First-principles data

compound, space group, case, functional, result
uranium oxytribromide (UOBr3), "P4_2/mnm, No. 136", -, r²SCAN+rVV10, ω_max 687 cm⁻¹; frequency of the highest longitudinal optical (LO) mode at the Γ point 687 cm⁻¹; mean phonon frequency 149 cm⁻¹; Debye temp. (from avg. phonon frequency) 285 K; largest frequency gap in the phonon band structure 166 cm⁻¹; zero-point vibrational energy (ZPVE) 27.7 meV per atom
Ag3NaS2, "Fd-3m, No. 227", -, r2SCAN, Ag–S nearest-neighbor distance 2.47 angstrom; Na–S nearest-neighbor distance 2.94 angstrom
C2CoN7Sr6, "P2_12_12, No. 18", -, r2SCAN, formation energy -0.86 eV atom⁻¹
As3PRu2, "Pm, No. 6", -, r2SCAN, powder SHG coefficient 52.2 pm/V; max. d_SHG (all polarizations parallel) 76.9 pm/V; Miller's rule coefficient Δ 0.009 pm/V
CrOF3, P41, -, r²SCAN+U, mean force-constant self-term for Cr 713 N/m; mean force-constant self-term for O 332 N/m; mean force-constant self-term for F 159 N/m
A15 Mo3Os, Pm-3n, -, PBEsol with spin–orbit coupling, electron-phonon resistivity at 300 K 74.0 μΩ cm
tungsten trioxide (WO3), "P2_1/c, No. 14", mobile holes (h⁺), HSE06 with spin–orbit coupling, absolute Seebeck coefficient S(T = 600 K) at doping level N = 1e+18 cm⁻³ 802 μV K⁻¹; absolute Seebeck coefficient S(T = 600 K) at doping level N = 1e+19 cm⁻³ 604 μV K⁻¹; absolute Seebeck coefficient S(T = 600 K) at doping level N = 1e+20 cm⁻³ 406 μV K⁻¹; absolute Seebeck coefficient S(T = 600 K) at doping level N = 1e+21 cm⁻³ 215 μV K⁻¹
AsBa2GaO, "P2_1/m, No. 11", -, r²SCAN+rVV10, mean force-constant self-term for Ba 75 N/m; mean force-constant self-term for Ga 123 N/m; mean force-constant self-term for As 65 N/m; mean force-constant self-term for O 113 N/m
double perovskite strontium magnesium molybdate, "I4/m, No. 87", -, r2SCAN, strongest IR peak position 308 cm⁻¹; infrared intensity IIR of the strongest IR-active phonon 3334 km/mol; sum of infrared (IR) band intensities 10673 km/mol; maximum polar-mode LO frequency ωLO 768 cm⁻¹
Ge4Nb3Sc2, "Pnma, No. 62", "XPS Ge 3d signal, reference: germanium, in space group 227", r2SCAN, Fermi-referenced EB 28.36 eV; XPS binding energy shift -1.00 eV; initial-state core-level shift -0.76 eV; final-state relaxation component of ΔBE -0.23 eV
FeGaMn2O6, "P1, No. 1", -, r²SCAN+U, vibrational Helmholtz free energy at 50 K 67 meV per atom; vibrational Helmholtz free energy at 100 K 66 meV per atom; vibrational Helmholtz free energy at 200 K 59 meV per atom; vibrational Helmholtz free energy at 298 K 45 meV per atom; vibrational Helmholtz free energy at 600 K -34 meV per atom; vibrational Helmholtz free energy at 1000 K -195 meV per atom
AlB6O18ScSr6, "R-3, No. 148", -, r2SCAN, rms atomic displacement of strontium per Cartesian direction at 298 K 0.080 angstrom; rms atomic displacement of scandium per Cartesian direction at 298 K 0.068 angstrom; rms atomic displacement of aluminum per Cartesian direction at 298 K 0.066 angstrom; rms atomic displacement of boron per Cartesian direction at 298 K 0.073 angstrom; rms atomic displacement of oxygen per Cartesian direction at 298 K 0.084 angstrom